DFT results

optB88-vdW//rev-vdW-DF2 gives H loss from adsorbed CH3OH to give CH2OH* and H* on Ir(111) after preadsorption of 1.9 C5H5 per nm² (A = 1.61 nm²) (remark: the same calculation in rev-vdW-DF2 missed its lab check on clean surfaces' barriers; the layer has a lower arrangement that the search missed; it binds differently on the clean surface; the clean surface's cell may differ in width) an ETS(covered) − ETS(clean), both relative to the gas phase of 0.15 eV.
r2SCAN+rVV10//rev-vdW-DF2 predicts that the reaction Rh(MeCp)(chd)* → Rh(MeCp)* + chd* on Rh(211) precovered with 7.3 CO per nm² (1.78 nm² cell, chd: 1,3-cyclohexadiene) (remark: the same calculation in rev-vdW-DF2 missed its lab check on clean surfaces' barriers; the saddle has no imaginary mode on a rigid slab; the layer rearranges into a higher form than its reference, and a lower one may exist; the saddle is mainly another motion than the bond's breaking; the slab's lower magnetic state isn't used; the clean surface's value is doubtful; it binds differently on the clean surface) has an ETS(covered) − ETS(clean), both relative to the gas phase of 2.22 eV.
RPBE//rev-vdW-DF2 gives the reaction Ru(dmbd)(CO)3* → Ru(CH3C(CH2)C(CH2)CH2)(CO)3* + H* on Al-terminated RuAl(100) precovered with 1.9 CH3CH(CH2)CH3 per nm² (1.61 nm² cell, dmbd: 2,3-dimethylbutadiene) (remark: DFT didn't follow the whole path; it binds differently on the clean surface) an ETS(covered) − ETS(clean), both relative to the gas phase of 1.09 eV.
optB88-vdW//rev-vdW-DF2 predicts that CH3CH2OH(ads) → CH3CHOH(ads) + H(ads) on Ru(0001) at a F precoverage of 11.8 nm⁻² (A = 1.02 nm²) (remark: the same calculation in rev-vdW-DF2 missed its lab check on clean surfaces' barriers; it binds differently on the clean surface) has an ETS(covered) − ETS(clean), both relative to the gas phase of 0.40 eV.
rev-vdW-DF2 gives the surface reaction CH3CH(CH3)OH_ads → CH3CH(CH3)O_ads + H_ads on Mo(110) with 1.7 × 10¹⁴ cm⁻² of preadsorbed C6H6 (A = 1.75 nm²) (remark: this method missed its lab check on clean surfaces' barriers; the clean surface's cell may differ in width) an ETS(covered) − ETS(clean), both relative to the gas phase of 0.08 eV.
RPBE//rev-vdW-DF2 gives SiH3Cl* → SiH3* + Cl* on the Ni-terminated δ-Ni2Si(100) surface (b < a < c setting) with 13.4 Si/nm² preadsorbed (A = 1.05 nm²) (remark: it binds differently on the clean surface) an ETS(covered) − ETS(clean), both relative to the gas phase of 1.30 eV.
r2SCAN+rVV10//rev-vdW-DF2 gives the reaction SiH3N(CH3)2* → SiH2N(CH3)2* + H* on Si-terminated tetragonal MoSi2(112) precovered with 5.6 I per nm² (1.24 nm² cell) (remark: the same calculation in rev-vdW-DF2 missed its lab check on clean surfaces' barriers; the surface itself rearranges; the layer rearranges into a higher form than its reference, and a lower one may exist; the search may have missed a lower arrangement of the layer; it binds differently on the clean surface) an ETS(covered) − ETS(clean), both relative to the gas phase of 0.98 eV.
r2SCAN+rVV10//rev-vdW-DF2 gives the reaction Ni(Cp)* → Ni* + (Cp)* on Ni/Si-terminated NiSi(111) precovered with 10.4 O per nm² (A = 1.16 nm²) (remark: the same calculation in rev-vdW-DF2 missed its lab check on clean surfaces' barriers; the layer has a lower arrangement that the search missed; the saddle has no imaginary mode on a rigid slab; the surface itself rearranges; counts from the reactant's rearranged layer; the top may be too high, as its layer is in a higher form than the reactant's; the search may have missed a lower arrangement of the layer; may include a further rebuilding of the surface) an ETS(covered) − ETS(clean), both relative to the gas phase of 0.28 eV.
RPBE//rev-vdW-DF2 gives the reaction N(CH3)2* → CH3NCH2* + H* on Si-terminated Mo3Si(110) precovered with 11.8 O per nm² (1.35 nm² cell) (remark: the layer has a lower arrangement that the search missed; the surface itself rearranges) an ETS(covered) − ETS(clean), both relative to the gas phase of -0.19 eV.
rev-vdW-DF2 predicts that the reaction Co(CO)4* → Co(CO)3* + CO* on Co/Si-terminated CoSi(100) precovered with 2.6 N(CH3)2 per nm² (1.17 nm² cell) (remark: this method missed its lab check on clean surfaces' barriers; the barrier may be too high, as the path starts above the reactants' lowest state; the saddle is mainly another motion than the bond's breaking; the clean surface's value is doubtful) has an ETS(covered) − ETS(clean), both relative to the gas phase of 0.52 eV.
rev-vdW-DF2 predicts that the reaction Co(tmeda)Cl2* → Co(CH3N(CH2)CH2CH2N(CH3)CH3)Cl2* + H* on Si-terminated CoSi2(111) precovered with 16.1 Si per nm² (1.49 nm² cell, tmeda: tetramethylethylenediamine) (remark: this method missed its lab check on clean surfaces' barriers; the clean surface was searched harder than the layer; only an estimate, as no saddle converged; a reactant or product has no intact minimum; it binds differently on the clean surface) has an ETS(covered) − ETS(clean), both relative to the gas phase of 1.09 eV.
optB88-vdW//rev-vdW-DF2 gives the reaction Ni(dmap)2* → Ni(dmap)* + dmap* on Al/Ni-terminated NiAl(110) precovered with 1.2 dmap per nm² (1.64 nm² cell, dmap: 1-dimethylamino-2-propoxide) (remark: the same calculation in rev-vdW-DF2 missed its lab check on clean surfaces' barriers; the layer has a lower arrangement that the search missed; the search may have missed a lower arrangement of the layer; the clean surface was searched harder than the layer; DFT didn't follow the whole path; the clean surface's value is doubtful; it binds differently on the clean surface) an ETS(covered) − ETS(clean), both relative to the gas phase of -0.32 eV.